Calculated properties

| Formula | Case | Theory | Remark | Result |
|---|---|---|---|---|
| sigma-5 (310)[001] symmetric tilt grain boundary in fcc Ir with O impurity | solute concentration at the boundary of 1 atom/0.94 nm² | RPBE | the same calculation in r2SCAN missed its lab check | minimum segregation energy over all sites, relative to a substitutional site in bulk Ir (negative if bound) -1.41 eV |
| zirconium at the coincidence-lattice interface of iridium (111) with the titanium-terminated (111) face of TiN | most open Ir site, solute density 1/1.02 nm⁻², coincidence cell 16:13, twist 13.9°, ε(TiN) = 0.8%, 0.8% | DFT (r2SCAN) | not checked against measurements; an idealized interface, with no sites tried inside the TiN | energy change on moving the solute from a substitutional site in bulk Ir to the segregation site 1.65 eV |